Simulation summary

Cu₂P(111) surface (Fm3̄m), 6.2 Å thick layer by r²SCAN+D3(BJ) -> γ_surf 1.26 J/m2
Ta₃Li₂N₅(001) surface (C2/m), 9.6 Å thick layer by HSE06 (remark: doubtful: it includes the strain energy of another functional's geometry) -> γ_surf 2.00 J/m2